Simulation summary

Compound; Case; Functional; Remark; Atoms-in-molecules (AIM) charge on N in the ground state [e]; Bader charge of N with the core hole (hole charge included) [e]; Adsorbate's uptake of Bader electrons in response to core ionisation (overstates the charge transfer)
β-Si3N4(0001) with 6.0 OH and 6.0 NH per nm²; "N atom (in C8H25HfN4; bonded to H, 2 C and Hf; donating an H bond to O) of reacted Hf(NMe2)4 (turned into C8H25HfN4 (with H from the slab, on O)), coverage 0.67 per nm²"; r2SCAN on r2SCAN+rVV10 geometries; "the surface is metastable, as it has a lower form; other products may be lower"; -1.22; -1.22; 0.08